Ni4BC (P4/mmm) by vdW-DF-cx => energy of formation -0.02 eV/atom
BaPd2Ga (R-3m) by optB88-vdW => energy of formation -0.67 eV/atom